Simulation summary

compound, symmetry, case, functional, remark, result
tetragonal ZrCuGe, No. 139, "In on the Ge site (In_Ge), 1 out of 10", PBEsol, -, density of electronic states g(E) within roughly 0.4 eV on either side of the Fermi level 0.389 states/eV per atom
AlB2-type TaB₂, -, "Ag on the Ta site (Ag_Ta), 1 out of 24", r²SCAN+SOC, -, density of electronic states g(E) within roughly 0.4 eV on either side of the Fermi level 0.297 states/eV per atom
Y3Pd4Ga4, C2/m, "neutral Ga-on-Pd antisite (9-fold site), 33-atom cell", r2SCAN, "doubtful: the average over energy may be far from the value at the Fermi level itself, and can even change the other way", density of electronic states g(E) within roughly 0.4 eV on either side of the Fermi level 0.509 states/eV per atom
orthorhombic Sc₂ZnAl₃, No. 25, "Li on the Zn site (Li_Zn), 25% Li-doped", MVS, -, density of electronic states g(E) within roughly 0.4 eV on either side of the Fermi level 0.468 states/eV per atom
tetragonal PtPd₆Cu, No. 123, "Ag on the Cu site (Ag_Cu), 1 out of 4", HISS, "doubtful: the cells may be in different spin or electronic states, so their differences needn't come from the stated change", density of electronic states g(E) within roughly 0.4 eV on either side of the Fermi level 0.913 states/eV per atom
Hf4SnSe8Te2, P3m1, -, r²SCAN+D3(BJ), -, density of electronic states g(E) within roughly 0.4 eV on either side of the Fermi level 0.121 states/eV per atom
tetragonal Co₂PdSi₂, No. 127, "Bi on the Si site (Bi_Si), 1 out of 12", MS0, -, density of electronic states g(E) within roughly 0.4 eV on either side of the Fermi level 0.523 states/eV per atom
hexagonal LaPt₃Cu₂, No. 191, "neutral interstitial Pt (Ptᵢ), calculated in a cell of 36 atoms", r²SCAN+SOC, -, density of electronic states g(E) within roughly 0.4 eV on either side of the Fermi level 0.452 states/eV per atom
cubic LaAg₄Sn, No. 216, "neutral La vacancy defect (v_La), calculated in a cell of 24 atoms", PBEsol, -, density of electronic states g(E) within roughly 0.4 eV on either side of the Fermi level 0.298 states/eV per atom
tetragonal Ca₂Pt₄Zn₃Ga, No. 115, "neutral Zn vacancy defect (v_Zn) (4-fold site), calculated in a cell of 30 atoms", AM05, -, density of electronic states g(E) within roughly 0.4 eV on either side of the Fermi level 0.315 states/eV per atom
orthorhombic Ta₂WVS₈, No. 25, -, LDA, -, density of electronic states g(E) within roughly 0.4 eV on either side of the Fermi level 0.591 states/eV per atom; maximum atom-resolved spin moment 0.000 μ_B
hexagonal Ta₃W₃SiGe₂, No. 174, -, r2SCAN, -, density of electronic states g(E) within roughly 0.4 eV on either side of the Fermi level 0.370 states/eV per atom; TaWSi–TaWGe mixing energy (P6̄2m endmembers as reference) 19.11 meV/atom